Calculated properties

Hartree-Fock run on HgZn5S3Te3 in P3m1, indium on the zinc site (site 1 of 5), 1 in 15 finished: total spin moment per cell = 1 μB, maximum atom-resolved spin moment = 0.446 μB
r2SCAN run on Ga7AlP2As6 in R3m, germanium on the gallium site (site 6 of 7), 1 in 21 (remark: doubtful) finished: total spin moment per cell = 0.432 μB, maximum atom-resolved spin moment = 0.064 μB
vdW-DF-cx run on InGaAlP3 in Pm, germanium on the gallium site (site 1 of 2), 1 in 4 (remark: doubtful) finished: total spin moment per cell = 0.308 μB, maximum atom-resolved spin moment = 0.063 μB
LDA run on Li8PtO6 in R-3, manganese on the lithium site (12-fold site), 12.5% Mn finished: total spin moment per cell = 4 μB, maximum atom-resolved spin moment = 3.376 μB
r²SCAN+D3(BJ) run on AgNCO in P2_1/m, selenium on the nitrogen site, 1 in 12 finished: total spin moment per cell = 1 μB, maximum atom-resolved spin moment = 0.193 μB
optB88-vdW run on InAl4AsSb4 in R3m, neutral antimony vacancy (site 2 of 4), 70-atom cell (remark: doubtful) finished: total spin moment per cell = 0.001 μB, maximum atom-resolved spin moment = 0.000 μB
PBEsol run on cesium octahydridotriborate in Cmcm, neutral hydrogen self-interstitial, 72-atom cell finished: total spin moment per cell = 1 μB, maximum atom-resolved spin moment = 0.132 μB
LDA run on zinc monosulfide in Cm, germanium on the sulfur site (site 4 of 5), 1 in 20 (remark: doubtful) finished: total spin moment per cell = 0.100 μB, maximum atom-resolved spin moment = 0.013 μB